DFT results

r2SCAN meta-GGA predicts that (B, Gd)-codoped AlN in the rocksalt structure (4.17% and 4.17% of cation sites, respectively) (fully relaxed Al44B2Gd2N48 supercell, one special quasi-random structure) (remark: the same calculation in HSE06 missed its lab check; 4f levels left out) has a theoretical band gap (counting any defect levels) of 3.87 eV.
r2SCAN+rVV10 predicts that HfO2 + 6.25 at.% Tm (cation basis), orthorhombic Pbca, antipolar, with 1.56% of O sites empty to balance the dopant charge (fully relaxed Hf30Tm2O63 supercell, one special quasi-random structure) (remark: not checked against measurements; 4f levels left out) has a theoretical band gap (counting any defect levels) of 4.34 eV.
HSE06 hybrid DFT predicts that wurtzite GaN with Zn on 37.5% of the cation sites and W on 12.5% of the cation sites (stress-free, one quasi-random Ga24Zn18W6N48 cell) (remark: this method missed its lab check) has a theoretical band gap (counting any defect levels) of 0.94 eV.
HSE06 on r2SCAN+rVV10 geometries gives wurtzite ZnO co-doped with Na (25% of cation sites) and In (25% of cation sites) (cell relaxed to zero stress, single Zn24Na12In12O48 SQS, lowest-energy polarization inversion path found with no imposed uniformity, 48 f.u.) a theoretical band gap (at the transition state) of 1.54 eV.
HSE06 on r2SCAN+rVV10 geometries predicts that Pbcn-phase Hf0.5Zr0.5O2 with Ba and W substituting 3.12% and 3.12% of the cations, respectively (fully relaxed Hf15Zr15BaWO64 supercell, one special quasi-random structure) (remark: not checked against measurements) has a theoretical band gap (counting any defect levels) of 4.43 eV.
HSE06 hybrid DFT predicts that monoclinic (P21/c) HfO2 with Sc on 6.25% of the cation sites and H on 3.12% of the anion sites (stress-free, one quasi-random Hf30Sc2O62H2 cell) (remark: not checked against measurements) has a theoretical band gap (counting any defect levels) of 5.83 eV.
r2SCAN+rVV10 gives a (100) superlattice of anatase TiO2 and HfO2 (2 and 1 cation planes in turn, stress-free, space group Imma) (remark: not checked against measurements; functionals give different space groups) a theoretical band gap of 2.76 eV.
HSE06 on r2SCAN+rVV10 geometries predicts that polar orthorhombic (Pca21) HfO2 with Lu on 6.25% of the cation sites and compensating vacancies on 1.56% of the O sites ((001) film at -2% biaxial strain, one quasi-random Hf30Lu2O63 cell) (remark: not checked against measurements) has a theoretical band gap (counting any defect levels) of 4.92 eV.
HSE06 on r2SCAN+rVV10 geometries predicts that antipolar orthorhombic (Pbca) ZrO2 with N on 3.12% of the anion sites and Cl on 3.12% of the anion sites (stress-free, Zr32O60N2Cl2 cell) (remark: not checked against measurements) has a theoretical band gap (counting any defect levels) of 4.80 eV.
r2SCAN meta-GGA gives (Li, Ti)-codoped GaN in the rocksalt structure (12.5% and 25% of cation sites, respectively) (fully relaxed Ga30Ti12Li6N48 supercell, one special quasi-random structure) (remark: the same calculation in HSE06 missed its lab check) a theoretical band gap (counting any defect levels) of 1.06 eV.
HSE06 on r2SCAN+rVV10 geometries gives planar-constrained hexagonal h-AlN with 16.7% of the cations replaced by Mg and 16.7% by Hf (+1% biaxial strain relative to the wurtzite phase's (0001) plane, one Al32Mg8Hf8N48 SQS cell) (remark: this method missed its lab check) a theoretical band gap (counting any defect levels) of 1.95 eV.
DFT-LDA gives rock salt Al0.67Sc0.33N with As on 4.17% of the anion sites (stress-free, one quasi-random Al32Sc16N46As2 cell) (remark: the same calculation in HSE06 missed its lab check) a theoretical band gap (counting any defect levels) of 0.30 eV.